## Ta4NiIr7 (space group C2/m)
PET-OMat-S (machine-learned potential) results
remark: without LO-TO splitting
highest zone-center phonon: 198 cm⁻¹

## AgCuSe4SiZn (space group I-4, #82)
DFT (PBEsol) results
bulk modulus: 67 GPa

## AuP2 (space group P2_1/c, #14)
evGW0@r2SCAN results
calculated band gap: 0.26 eV

## AgAu (space group Pmmn, #59)
DFT (LDA) results
formation energy: -0.04 eV per atom
experiment: Ag0.5Au0.5 (alloy, Fm-3m): formation enthalpy = -0.95 kcal/mol, or -0.0412 eV/atom (solid solution)

## CaB2Se4 (space group Cccm)
HISS+SOC results
volume: 21.0 Å³ per atom

## MgZrCo (space group Cmcm)
DFT (PBEsol) results
formation energy: -0.21 eV per atom

## N4RuTa3 (space group P-3m1, #164)
DFT (PBEsol) results
volume: 10.4 Å³ per atom

## Mg2Pb4Se5Te (space group P3m1, #156)
DFT (PBEsol) results
hole mass (harmonic mean over directions): 0.686 m_e